{"compound": "CH₃C(O)CC(CH₂)O + O → CH₃C(O)CC(CH)O + OH reaction with all species adsorbed on Mo(110)", "method": "rev-vdW-DF2", "remark": "this method missed its lab check", "activation barrier from the separately adsorbed reactants [eV]": 1.61}
{"compound": "CH₂C(C)C(CH₂)CH₂ + O → CH₂C(C)C(CH)CH₂ + OH reaction with all species adsorbed on Ru(101̄5)", "method": "optB88-vdW//rev-vdW-DF2", "remark": "the same calculation in rev-vdW-DF2 missed its lab check", "activation barrier from the separately adsorbed reactants [eV]": 1.82}
{"compound": "Langmuir–Hinshelwood step RhCl(PF₃)₂* + Al(CH₃)₂* → Al(CH₃)₂Cl* + Rh(PF₃)₂* on Rh(211)", "method": "RPBE//rev-vdW-DF2", "remark": "a bond is so stretched that an adsorbate may be little more than its pieces; the barrier may be far too high, as the path may not begin at the reactant's lowest pose; only an estimate, as no saddle converged", "activation barrier from the separately adsorbed reactants [eV]": 0.72}
{"compound": "CH₃C(O)NCH + O → CH₃C(O)NC + OH reaction with all species adsorbed on Ir(111)", "method": "r2SCAN+rVV10//rev-vdW-DF2", "remark": "the same calculation in rev-vdW-DF2 missed its lab check", "activation barrier from the separately adsorbed reactants [eV]": 1.62}
{"compound": "CCCHCHCHCHCHO + O → CCCHCHCHCHCO + OH reaction with all species adsorbed on Cu(111)", "method": "optB88-vdW//rev-vdW-DF2", "remark": "the same calculation in rev-vdW-DF2 missed its lab check", "activation barrier from the separately adsorbed reactants [eV]": 1.25}